First-principles data

CH2OH adsorbed on Ir(111) precovered with 1.9 (EtCp) per nm² (1.61 nm² cell) was studied in rev-vdW-DF2, where its smallest bond length between C of the adsorbate and Ir of the surface equals 2.09 Å, its C–H bond distance in the adsorbate equals 1.10 Å, its C–O bond distance in the adsorbate equals 1.47 Å and its O–H bond distance in the adsorbate equals 0.99 Å.